First-principles data

Calculations on the reaction N-H* + CoCp2 → N-Co(C5H5)* + CpH (CoCp2 = bis(cyclopentadienyl)cobalt) on a-Si₃N₄ with an areal density of 4.3 per nm² for NH₂ and 4.3 per nm² for NH (supercell area 1.16 nm², p_gas = 10 Pa) with transition-state theory on rev-vdW-DF2//r²SCAN+rVV10 (remark: this method missed its lab check on sticking probabilities; a lower path may exist; a spin crossing wasn't calculated; its edge-sharing tetrahedra may be unusually reactive; one patch of a glass that a learned potential made; the slab has a lower form) yield an Arrhenius activation energy of the reaction from the adsorbed state at 250 °C of 1.32 eV, a log10 of the rate constant from the adsorbed state in s⁻¹ at 250 °C of -1.3, a log10 of the reverse rate constant in s⁻¹ at 250 °C of 5.8 and a base-10 logarithm of the reactive sticking coefficient, 250 °C of -16.2.
Calculations on the reaction [CH3O3S]* + MoCl5 → Cl* + [CH3O3S]MoCl4 at a full inhibitor layer of methanesulfonic acid (bound by MeSO3H + OH* → CH3SO3* + H2O; 3.4 per nm²) on amorphous SiO₂ with 4.1 OH per 100 Å² of surface (supercell area 1.45 nm², p_gas = 10 Pa) with transition-state theory on optB88-vdW//r²SCAN+rVV10 (remark: not checked against measurements; a structure isn't fully relaxed; from a constrained structure, not a true saddle; one patch of a glass that a learned potential made; the slab has a lower form; with estimated vibrations) yield an Arrhenius activation energy of the reaction from the adsorbed state at 400 °C of 1.14 eV, a log10 of the rate constant from the adsorbed state in s⁻¹ at 400 °C of 4.7, a log10 of the reverse rate constant in s⁻¹ at 400 °C of 6.3 and a base-10 logarithm of the reactive sticking coefficient, 400 °C of -7.2.
Calculations on the reaction MoCl5 → MoCl4* + Cl* at a full inhibitor layer of ethanol (bound by EtOH → C2H5O* + ½ H2; 5.7 per nm²), less one molecule per cell, on bare Ru(0001) (1.57 nm² cell, gas at 10 Pa) with transition-state theory on rev-vdW-DF2//r²SCAN+rVV10 (remark: not checked against measurements; an unconfirmed saddle; the inhibitors move aside, over an unknown barrier; with estimated vibrations) yield an Arrhenius activation energy of the reaction from the adsorbed state at 400 °C of 0.62 eV, a log10 of the rate constant from the adsorbed state in s⁻¹ at 400 °C of 8.6, a log10 of the reverse rate constant in s⁻¹ at 400 °C of 12.4 and a log10 of the gross forward rate per site in s⁻¹ at 400 °C, not corrected for the reverse reaction of 4.1.
Calculations on the reaction O-H* + HfCl4 → O-HfCl3* + HCl at a full inhibitor layer of trimethoxy(phenyl)silane (bound by SiPh(OMe)3 + H* → SiC8H11O2* + CH4O; 2.5 per nm²) on amorphous HfO₂ with 6.7 OH per 100 Å² of surface (supercell area 1.19 nm², p_gas = 10 Pa) with transition-state theory on optB88-vdW//r²SCAN+rVV10 (remark: not checked against measurements; an unconfirmed saddle; one patch of a glass that a learned potential made; other bonds change too; with estimated vibrations) yield an Arrhenius activation energy of the reaction from the adsorbed state at 250 °C of 1.33 eV, a log10 of the rate constant from the adsorbed state in s⁻¹ at 250 °C of 0.3, a log10 of the reverse rate constant in s⁻¹ at 250 °C of 8.8 and a base-10 logarithm of the reactive sticking coefficient, 250 °C of -9.4.
Calculations on the reaction Mo(PhEt)2 → C16H19Mo* + H* (by C-H scission, on the surface's metal atoms; Mo(PhEt)2 = bis(ethylbenzene)molybdenum) at a full inhibitor layer of aniline (bound by aniline → C6H6N* + ½ H2; 4.5 per nm²), less one molecule per cell, on bare TiN(100) (1.78 nm² cell, gas at 10 Pa) with transition-state theory on r²SCAN+rVV10 (remark: not checked against measurements; other bonds change too; with estimated vibrations) yield an Arrhenius activation energy of the reaction from the adsorbed state at 250 °C of 1.57 eV, a log10 of the prefactor of the reaction from the adsorbed state in s⁻¹ at 250 °C of 12.8, a log10 of the rate constant from the adsorbed state in s⁻¹ at 250 °C of -2.3 and a log10 of the reverse rate constant in s⁻¹ at 250 °C of 10.8.
With transition-state theory on r²SCAN+rVV10, we obtain for the reaction O-H* + hexyne → O-(hexyne·H)* (hexyne = 3-hexyne) on amorphous WO3 with 4.1 OH per nm² (a model of tungsten's native oxide) (1.46 nm² cell, gas at 10 Pa) (remark: this method missed its lab check on sticking probabilities; one patch of a glass that a learned potential made) an Arrhenius activation energy of the reaction from the adsorbed state at 250 °C of 0.93 eV, a log10 of the prefactor of the reaction from the adsorbed state in s⁻¹ at 250 °C of 12.2, a log10 of the rate constant from the adsorbed state in s⁻¹ at 250 °C of 3.2, a log10 of the reverse rate constant in s⁻¹ at 250 °C of -3.3 and a log10 of the gross forward rate per site in s⁻¹ at 250 °C, not corrected for the reverse reaction of -1.6.
With transition-state theory on optB88-vdW//r²SCAN+rVV10, we obtain for the reaction [C6H5N]H* + MoO2Cl2 → [C6H5N]MoOCl2(OH)* at a full inhibitor layer of aniline (bound by aniline + OH* → C6H6N* + H2O; 3.9 per nm²) on amorphous Ta₂O₅ with 4.7 OH per 100 Å² of surface (supercell area 1.27 nm², p_gas = 10 Pa) (remark: not checked against measurements; one patch of a glass that a learned potential made; the slab has a lower form; with estimated vibrations) an Arrhenius activation energy of the reaction from the adsorbed state at 400 °C of 1.37 eV, a log10 of the rate constant from the adsorbed state in s⁻¹ at 400 °C of 0.5, a log10 of the reverse rate constant in s⁻¹ at 400 °C of 8.5 and a log10 of the gross forward rate per site in s⁻¹ at 400 °C, not corrected for the reverse reaction of -8.3.
With transition-state theory on r²SCAN+rVV10, we obtain for the reaction Mo(C6H6)2 → C12H11Mo* + H* (by C-H scission) at a full inhibitor layer of acetylacetone (enol) (bound by Hacac → C5H7O2* + ½ H2; 2.7 per nm²), less one molecule per cell, on clean (110) surface of tungsten (supercell area 1.48 nm², p_gas = 10 Pa) (remark: not checked against measurements; a spectator ligand has slipped on or left its metal; other bonds change too; with estimated vibrations) an Arrhenius activation energy of the reaction from the adsorbed state at 250 °C of 0.48 eV, a log10 of the prefactor of the reaction from the adsorbed state in s⁻¹ at 250 °C of 13.1, a log10 of the rate constant from the adsorbed state in s⁻¹ at 250 °C of 8.5 and a log10 of the reverse rate constant in s⁻¹ at 250 °C of 3.6.
With transition-state theory on optB88-vdW//r²SCAN+rVV10, we obtain for the reaction [C6H3N3]H* + RuO4 → [C6H3N3]ORuO2(OH)* at a full inhibitor layer of benzotriazole (bound by benzotriazole → C6H4N3* + ½ H2; 4.7 per nm²) on bare Cu(111) (1.48 nm² cell, gas at 10 Pa) (remark: not checked against measurements; from a constrained structure, not a true saddle; the adsorbed precursor is ionized, so this holds only at about one per cell; with estimated vibrations) an Arrhenius activation energy of the reaction from the adsorbed state at 250 °C of 0.82 eV and a log10 of the rate constant from the adsorbed state in s⁻¹ at 250 °C of 4.4.
Calculations on the reaction O-H* + MoCp2H2 → O-MoH2(C5H5)* + CpH (with that O pulled off the surface; MoCp2H2 = bis(cyclopentadienyl)dihydridomolybdenum) on Cu₂O(100) with bridging OH at an areal density of 5.6/nm², standing in for copper's native oxide (supercell area 1.43 nm², p_gas = 10 Pa) with transition-state theory on r²SCAN+rVV10 (remark: this method missed its lab check on sticking probabilities; with estimated vibrations) yield an Arrhenius activation energy of the reaction from the adsorbed state at 250 °C of 1.75 eV, a log10 of the prefactor of the reaction from the adsorbed state in s⁻¹ at 250 °C of 12.1, a log10 of the rate constant from the adsorbed state in s⁻¹ at 250 °C of -4.8 and a base-10 logarithm of the reactive sticking coefficient, 250 °C of -12.6.
With transition-state theory on r²SCAN+rVV10, we obtain for the reaction N-H* + RuO4 → N-RuO3(OH)* on AlN(0001) with every outermost Al atom capped, 75% by NH₂ and 25% by NH₃ (supercell area 1.00 nm², p_gas = 10 Pa) (remark: this method missed its lab check on sticking probabilities; the polar slab has an unscreened field) an Arrhenius activation energy of the reaction from the adsorbed state at 250 °C of 1.99 eV, a log10 of the prefactor of the reaction from the adsorbed state in s⁻¹ at 250 °C of 11.8, a log10 of the rate constant from the adsorbed state in s⁻¹ at 250 °C of -7.4, a log10 of the reverse rate constant in s⁻¹ at 250 °C of 7.8 and a log10 of the gross forward rate per site in s⁻¹ at 250 °C, not corrected for the reverse reaction of -14.5.
With transition-state theory on r²SCAN+rVV10, we obtain for the reaction Si-H* + MoO2Cl2 → Si-Cl* + MoHO2Cl at a full inhibitor layer of butylphosphonic acid (bound by BuPO3H2 + H* → PC4H10O3* + H2; 5.1 per nm²), less one molecule per cell, on Si(100)-(2×1), with one H on each dimer atom (1.18 nm² cell, gas at 10 Pa) (remark: not checked against measurements; from a constrained structure, not a true saddle; with estimated vibrations) an Arrhenius activation energy of the reaction from the adsorbed state at 400 °C of 1.51 eV, a log10 of the prefactor of the reaction from the adsorbed state in s⁻¹ at 400 °C of 13.2, a log10 of the rate constant from the adsorbed state in s⁻¹ at 400 °C of 1.9, a log10 of the reverse rate constant in s⁻¹ at 400 °C of 5.4 and a base-10 logarithm of the reactive sticking coefficient, 400 °C of -9.2.